First-principles data

With PET-OMAD-S (machine-learned potential), we obtain for Ca₃Pb [Pm3̄m] (remark: doubtful: the cell and its end members may not have kept one structure) a mixing energy relative to Ca and Pb in the Fm3̄m structure of -417.0 meV per atom. Calculations on CaPb₃ [Pm3̄m] with GGA-PBEsol (remark: doubtful: the cell and its end members may not have kept one structure) yield a mixing energy relative to Ca and Pb in the Fm3̄m structure of -355.4 meV per atom.